Calculated properties

Compound & Symmetry & Method & Result \\
\hline
Sc₄Zn₂GaAl & R3̄m & r2SCAN meta-GGA & hyperbolic bandwidth 0.00 eV; interband ε_2 averaged over 800–2500 nm 18 \\
Pd15GaBi4 & P4/mmm & r2SCAN meta-GGA & ρλ figure of merit along the worst transport axis 33.2 ×10⁻¹⁶ Ω m² \\